compound, symmetry, functional, electron effective mass [m₀]
Ba4N2HI, No. 166, AM05, 0.78